Computed values

At the HSE06 on r²SCAN geometries level, a Zn atom (bonded to 5 O at 1.94 to 2.32 Å) in melt-quenched amorphous InGaZnO4 (quench rate 3 K/ps) (quenched, defect-free, sample ID 5) (remark: such values missed their lab check; a learned potential made the glass) shows a nuclear quadrupole coupling constant C_Q of ⁶⁷Zn of -15.4 MHz.